Crystal	Symmetry	System	Functional	Remark	Result
LiScCl$_{4}$	P2/m, No. 10	-	HSE06+D3	-	lowest optical phonon at the zone centre (negative if imaginary) 97.53 cm⁻¹
AlCo$_{3}$Ge$_{2}$	P6/mmm, No. 191	on the lattice of SnCo3Ge2	DFT-r2SCAN	-	density of states within about 0.2 eV of the Fermi level 0.681 states/eV per atom; spin polarisation near the Fermi level -50.50 %; largest spin moment on one atom 0.170 μB
Pb$_{2}$Sn$_{4}$Se$_{5}$Te	P3m1, No. 156	-	DFT-HSE06	-	calculated smallest direct gap 0.402 eV
LaPdPb2Si	I4mm	on the lattice of LaPdGe2Si	DFT-HSE06	without LO-TO splitting	highest zone-center phonon frequency 499 cm⁻¹
Hg$_{2}$Mg$_{2}$Se$_{3}$Te	P$\bar{4}$m2, No. 115	-	DFT-HSE06	-	calculated smallest direct gap 0.990 eV
Ba4AsSe2F	P2/m	-	DFT-r2SCAN	doubtful	mean electron effective mass 0.42 electron masses
TiMo$_{2}$TaSi$_{4}$	Pmm2, No. 25	-	HISS	-	lowest optical phonon at the zone centre (negative if imaginary) 86.07 cm⁻¹
CaAg5	P6/mmm	-	PBEsol+SOC	-	density of states within about 0.2 eV of the Fermi level 0.392 states/eV per atom